DFT results

| Crystal | System | Functional | Remark | Oxygen-17 quadrupolar coupling C_Q [MHz] |
|---|---|---|---|---|
| In-Ga-Zn oxide (amorphous, 4:1:1 metal atomic ratio) | O atom (bonded to 4 In at 2.19 to 2.22 Å), pristine, quenched model 5 | r²SCAN with semicore states | such values missed their lab check; a learned potential made the glass | 3.70 |